Computed values

orthorhombic LiZr<sub>2</sub>N<sub>3</sub> [Immm] by DD-r²SCANH with spin-orbit coupling => minimum direct energy gap less the fundamental gap with the dielectric-dependent hybrid DD-r²SCANH 0.12 eV
tetragonal ordered Hf<sub>0.25</sub>Zr<sub>0.75</sub>O<sub>2</sub> [I-42m] by DD-r²SCANH with spin-orbit coupling => minimum direct energy gap less the fundamental gap with the dielectric-dependent hybrid DD-r²SCANH 0.04 eV
orthorhombic thallium trichloride [Pnnm] by DD-r²SCANH with spin-orbit coupling => minimum direct energy gap less the fundamental gap with the dielectric-dependent hybrid DD-r²SCANH 0.03 eV
NaMgB13C [Ima2] by DD-r²SCANH => minimum direct energy gap less the fundamental gap with the dielectric-dependent hybrid DD-r²SCANH 0.19 eV
rhombohedral zinc orthotitanate [R-3] by DD-r²SCANH with spin-orbit coupling => minimum direct energy gap less the fundamental gap with the dielectric-dependent hybrid DD-r²SCANH 0.00 eV
Ba2(SO4)2·H2O [P31] by DD-r²SCANH with spin-orbit coupling => minimum direct energy gap less the fundamental gap with the dielectric-dependent hybrid DD-r²SCANH 0.00 eV
monoclinic Ag<sub>2</sub>BeSiSe<sub>2</sub>S<sub>2</sub> [Pc] by DD-r²SCANH with spin-orbit coupling => minimum direct energy gap less the fundamental gap with the dielectric-dependent hybrid DD-r²SCANH 0.00 eV
AlO(OH) [Pmn21] by DD-r²SCANH => minimum direct energy gap less the fundamental gap with the dielectric-dependent hybrid DD-r²SCANH 0.00 eV
alpha-PbO2-type germania by DD-r²SCANH with spin-orbit coupling => minimum direct energy gap less the fundamental gap with the dielectric-dependent hybrid DD-r²SCANH 0.00 eV
ullmannite-type BiIrS by DD-r²SCANH with spin-orbit coupling => minimum direct energy gap less the fundamental gap with the dielectric-dependent hybrid DD-r²SCANH 0.37 eV
cubic Zn<sub>4</sub>B<sub>6</sub>O<sub>12</sub>Se [I-43m] by DD-r²SCANH with spin-orbit coupling => minimum direct energy gap less the fundamental gap with the dielectric-dependent hybrid DD-r²SCANH 0.00 eV
monoclinic YCuI<sub>4</sub> [C2/m] by DD-r²SCANH with spin-orbit coupling => minimum direct energy gap less the fundamental gap with the dielectric-dependent hybrid DD-r²SCANH 0.00 eV
Cs5AsS4F2 [Amm2] by DD-r²SCANH with spin-orbit coupling => minimum direct energy gap less the fundamental gap with the dielectric-dependent hybrid DD-r²SCANH 0.00 eV
monoclinic Cu<sub>3</sub>Cd<sub>2</sub>Al<sub>3</sub>Te<sub>6</sub>Se<sub>2</sub> [P2] by DD-r²SCANH with spin-orbit coupling => minimum direct energy gap less the fundamental gap with the dielectric-dependent hybrid DD-r²SCANH 0.00 eV
rhombohedral lithium hexafluoroantimonate(V) [R-3] by DD-r²SCANH with spin-orbit coupling => minimum direct energy gap less the fundamental gap with the dielectric-dependent hybrid DD-r²SCANH 0.01 eV
monoclinic TiGeO<sub>4</sub> [P2/c] by DD-r²SCANH with spin-orbit coupling => minimum direct energy gap less the fundamental gap with the dielectric-dependent hybrid DD-r²SCANH 0.30 eV
orthorhombic BaGa<sub>2</sub>Te<sub>4</sub> [Cccm] by DD-r²SCANH with spin-orbit coupling => minimum direct energy gap less the fundamental gap with the dielectric-dependent hybrid DD-r²SCANH 0.29 eV
trigonal molybdenum sulfide selenide [P-3m1] by DD-r²SCANH with spin-orbit coupling => minimum direct energy gap less the fundamental gap with the dielectric-dependent hybrid DD-r²SCANH 0.69 eV
Mg3As2 [I-42d] by DD-r²SCANH with spin-orbit coupling => minimum direct energy gap less the fundamental gap with the dielectric-dependent hybrid DD-r²SCANH 0.00 eV
3R-MoS2 [R3m] by DD-r²SCANH with spin-orbit coupling => minimum direct energy gap less the fundamental gap with the dielectric-dependent hybrid DD-r²SCANH 0.69 eV
pyrite-type GeN<sub>2</sub> by DD-r²SCANH with spin-orbit coupling => minimum direct energy gap less the fundamental gap with the dielectric-dependent hybrid DD-r²SCANH 0.51 eV
tetragonal SrGa<sub>2</sub>Te<sub>4</sub> [I422] by DD-r²SCANH with spin-orbit coupling => minimum direct energy gap less the fundamental gap with the dielectric-dependent hybrid DD-r²SCANH 0.55 eV
Ba2ZrNbO6 [P-6m2] by DD-r²SCANH with spin-orbit coupling => minimum direct energy gap less the fundamental gap with the dielectric-dependent hybrid DD-r²SCANH 0.58 eV
Bi3O3(AsO4) [R3m] by DD-r²SCANH with spin-orbit coupling => minimum direct energy gap less the fundamental gap with the dielectric-dependent hybrid DD-r²SCANH 0.12 eV